DFT results

Compound, Space group, System, Theory, Remark, Result
bare AlN (10-10) substrate, -, "surface N atom (bonded to 3 Al, and to Zr of the adsorbate; 0.2 Å above the adsorbate-free surface's top heavy atom) beside reacted ZrCp(NMe2)3 (split into C9H17N2Zr (on Al and N) and C2H6N (on Al)), adsorbate coverage of 0.59 per nm²", r2SCAN on r2SCAN+rVV10 geometries, other products may be lower, "Bader charge of N (ground state) -2.21 e; Bader charge of N (with the core hole, counting its charge) -1.69 e"
bare TiN(100), -, "N atom (in C3H8N; bonded to 2 C, and to Ti of the surface) of the adsorbed product of the step Zr(NEtMe)4 → Zr(NEtMe)3* + NEtMe*, coverage 0.86 per nm²", r2SCAN on r2SCAN+rVV10 geometries, the product may have lower forms, Bader charge of N (ground state) -1.24 e
am-HfO₂ with a surface OH concentration of 6.7 per nm², -, "N atom (bonded to 2 C and Mo, and to Hf of the surface) of intact adsorbed Mo(NMe2)4, adsorbate coverage of 0.84 per nm²", r2SCAN on r2SCAN+rVV10 geometries, "one small patch, and a learned potential made the glass; a lower magnetic state wasn't used; at best metastable, as a reacted form is lower", "Bader charge of N (ground state) -1.22 e; Bader charge of N (with the core hole, counting its charge) -1.18 e; adsorbate's gain of Bader electrons with the core hole (which overstates the charge transfer) 0.18"
bare (0001)-oriented β-Si₃N₄ surface, -, "surface N atom (bonded to 2 Si, and to Pt of the adsorbate; 0.1 Å below the adsorbate-free surface's top heavy atom) beside intact adsorbed Pt(MeCp)Me3, adsorbate coverage of 0.67 per nm²", r2SCAN on r2SCAN+rVV10 geometries, "the surface is metastable, as it has a lower form; partly dissociated, with a bond stretched by over 18%; at best metastable, as a reacted form is lower", "Bader charge of N (ground state) -2.06 e; Bader charge of N (with the core hole, counting its charge) -1.60 e"
h-boron nitride, P6₃/mmc, "C-N pair (C_{B}–N_{B}), experimental lattice constants, q = -1", DFT-r2SCAN, -, Bader charge of N (one atom 1.2 Å from the defect's centre) -1.63 e; Bader charge of N (one atom 1.5 Å from the defect's centre) -0.29 e; Bader charge of N (one atom 1.8 Å from the defect's centre) -1.58 e; Bader charge of N (one atom 1.9 Å from the defect's centre) -1.86 e; Bader charge of B (one atom 2.0 Å from the defect's centre) 2.15 e; Bader charge of B (one atom 2.2 Å from the defect's centre) 2.22 e
"uncovered, distorted (100) face of TaN in its cubic phase", -, "surface N atom (bonded to 5 Ta, and to Mo of the adsorbate; 0.6 Å below the adsorbate-free surface's top heavy atom) beside intact adsorbed MoOCl4, adsorbate coverage of 0.65 per nm²", r2SCAN on r2SCAN+rVV10 geometries, "the thin slab distorts; the surface is metastable, as it has a lower form; partly dissociated, with a bond stretched by over 18%; at best metastable, as a reacted form is lower", "Bader charge of N (ground state) -1.76 e; Bader charge of N (with the core hole, counting its charge) -1.46 e"